| formula | space group | system | theory | remark | result |
|---|---|---|---|---|---|
| reaction MoO(acac)2(OH)* → MoO(acac)2* + OH* on Mo(111) | - | acac: acetylacetonate | harmonic transition-state theory on RPBE//rev-vdW-DF2 | close to its periodic image, so may depend on the cell's size | log10 of the forward rate constant in s⁻¹ at 200 °C 11.4; log10 of the forward rate constant in s⁻¹ at 300 °C 11.8; log10 of the forward rate constant in s⁻¹ at 400 °C 12.1; log10 of the site-normalized backward rate constant in s⁻¹ at unit coverages, 300 °C 9.4 |
| SiMe3(NMe2) adsorbed on bare zinc-blende ZnS(110) | - | associative (non-dissociative) adsorption at 0.82 nm⁻² | r2SCAN+rVV10 | - | shortest N(adsorbate)-Zn(surface) bond length 2.14 Å; largest Si-N bond length change, adsorbed minus free molecule 0.084 Å; largest C-N bond length change, adsorbed minus free molecule 0.035 Å; largest Si-C bond length change, adsorbed minus free molecule -0.016 Å |
| [B(C2O4)(OH)(H2O)] = [B(C2O4)(OH)2]⁻ + H⁺ in aqueous solution | - | ligand, in any protonation state: oxalate | ωB97M-V/SMD//B3LYP-D4 with 12 explicit outer waters | this method missed its lab check; the method's mean absolute error on like measurements is 1.6 log units; a species often fell apart among outer waters | negative base-10 logarithm of the acid dissociation constant at 25 °C 0.4; standard Gibbs free energy of reaction at 25 °C 2.0 kJ mol⁻¹ |
| two-step thermal ALD of Cu on Cu(111), with a [CuCl]3 dose followed by a H2O dose | - | doses: 10 Pa for 2 s then 100 Pa for 10 s, with 5 s purges | a mean-field microkinetic model on rev-vdW-DF2 (worse than guessing on published processes) | this model missed its lab check; growth may be false or begin too cold, as the functionals may put it too far downhill; saturation is unsure, as dense layers rebuild the surface; no growth of Cu | net GPC (Cu, 100 °C) 0.00 atoms/nm²; net GPC (Cu, 200 °C) 0.00 atoms/nm² |
| gas-phase ligand exchange Cp2WH2 + BCl3 → Cp2W(H)Cl + BHCl2 | - | - | transition-state theory with Eckart tunneling on PBE0-D3(BJ)//ωB97X-D3(BJ) | not checked against measurements | common logarithm of the high-pressure limiting rate coefficient in cm³ molecule⁻¹ s⁻¹ at 100 °C -21.6; common logarithm of the high-pressure limiting rate coefficient in cm³ molecule⁻¹ s⁻¹ at 200 °C -20.3; common logarithm of the high-pressure limiting rate coefficient in cm³ molecule⁻¹ s⁻¹ at 300 °C -19.4; common logarithm of the high-pressure limiting rate coefficient in cm³ molecule⁻¹ s⁻¹ at 400 °C -18.8 |
| NbOI2-type monolayer of TaOClI (Cl above, I below) | - | after relaxation of an initially polar structure | DFT-LDA | not checked against measurements; it has no polar well | Ev vs. top-surface vacuum level -5.925 eV; conduction band minimum relative to the top vacuum level -5.142 eV |
| H-terminated Si(110) (one H per surface Si atom) | - | etch step (*Si)Si(OH)3 + HF(g) → *SiH + SiF(OH)3(g) (HF breaking the last Si-Si back bond; once the site has reacted with 2 H2O), periodic slab with a lateral area of 1.25 nm² | RPBE//r2SCAN+rVV10 | not checked against measurements | pre-reaction adsorption energy (negative = favorable) -0.22 eV |
| amorphous oxide with a metal composition of In:Ga:Zn = 1:3:2 | - | O atom (bonded to 1 In and 2 Ga; 2.93 Å from the defect) at an O vacancy (charge 0; the missing O was bonded to 2 Ga and 1 Zn; nearest metals Ga at 1.5 Å, Ga at 1.5 Å, Zn at 2.0 Å, Ga at 2.9 Å and Zn at 3.5 Å) | r2SCAN meta-GGA | such values missed their lab check; a learned potential made the glass | C_Q (e²qQ/h) of ¹⁷O 4.54 MHz; ηQ 0.23 |
| the reaction SiH2I2* → SiHI2* + H* on Ru/Si-terminated CsCl-type RuSi(110) precovered with 14.4 Si per nm² | - | 0.97 nm² cell | RPBE//rev-vdW-DF2 | the surface itself rearranges; it binds differently on the clean surface; the clean surface's value is doubtful | coverage-induced shift of the transition-state energy from its clean-surface value, both relative to the gas phase 1.39 eV |
| one C atom on free-standing graphene with a divacancy whose 4 rim atoms are replaced by N | - | at the transition state for passing through | r2SCAN+rVV10 | changing places with one of the sheet's atoms may be far easier | net spin magnetisation 0.00 μ_B |
| hexagonal Al3Ir | P63/mmc | free-standing 0.98 nm diameter [0001] nanowire, 38-atom Al28Ir10 repeat unit, axial transport at 300 K | RPBE on rescaled r2SCAN geometries | not checked against measurements; partly reconstructed from the ideal cut; run without spin, though it may be magnetic | ballistic conductance for a Fermi level shift of -0.2 eV 4.51 G₀; ballistic conductance for a Fermi level shift of -0.1 eV 4.51 G₀; ballistic conductance for a Fermi level shift of +0.1 eV 4.35 G₀; ballistic conductance for a Fermi level shift of +0.2 eV 4.74 G₀ |
| amorphous Ga-Zn-O with Ga:Zn = 1:2 | - | Ga atom (bonded to 4 O; 3.62 Å from the defect) at interstitial H (charge +1; as a hydroxyl; nearest metals Zn at 2.4 Å, Ga at 2.4 Å, Zn at 2.5 Å, Zn at 2.7 Å and Ga at 2.9 Å) | r2SCAN meta-GGA | such values missed their lab check; a learned potential made the glass; the sign means little, as η is near 1 | ⁷¹Ga NMR quadrupolar coupling parameter C_Q 12.2 MHz; ηQ 0.97 |
| bilayer of boron phosphide on MoSSe (Se-Mo-S from the bottom) midway between AbA Ba and AbA Cb stacking | - | stacking written from the bottom layer up, anion sites capitalized, lattice mismatch fully accommodated by strain | optB86b-vdW | not checked against measurements | ΔV (top vacuum − bottom vacuum) -542.2 mV |
| hydroxylated monoclinic ZrO2(001), with 7.5 bridging OH per nm² | - | adsorbed product of the step O-HfCl3* + H2O → O-HfCl2(OH)* + HCl (earlier: HfCl4 binds at O-H and loses Cl as HCl), coverage 0.93 per nm² | r2SCAN on r2SCAN+rVV10 geometries | the product may have lower forms | E_vac(with adsorbate) − E_vac(without adsorbate) 0.69 eV |
| adsorbed RuO(CH2CHCHCH2) on Ru(10-15) with preadsorbed O at 8.9 atoms/nm² | - | simulation cell of 1.35 nm² in the surface plane | rev-vdW-DF2 | the layer rearranges into a higher form than its reference, and a lower one may exist; the search may have missed a lower arrangement of the layer | net QTAIM charge on the adsorbate -0.40 e; work function change upon adsorption, ΔΦ -0.74 eV; upper end of the adsorbate's harmonic vibrational spectrum 3126 cm⁻¹ |
| Zn at the coincidence interface of Cu(111) with N-terminated wurtzite AlN(000-1) | - | one solute atom per 0.72 nm², matched at 13:9 surface cells, rotated by 13.9°, AlN strained by -2.2% and -2.2% | r2SCAN meta-GGA | this method missed its lab check; an idealized interface, with no sites tried inside the AlN; the cell's two interfaces act on each other across the thin layer; the conductor would break within itself first; the fracture surfaces are metastable | solute-induced change in the work of separation per solute atom in the Rice-Wang model, solute on the Cu side after fracture (negative = embrittling) 0.19 eV; areal change in interface separation energy caused by the solute, solute left on the Cu surface 0.04 J/m² |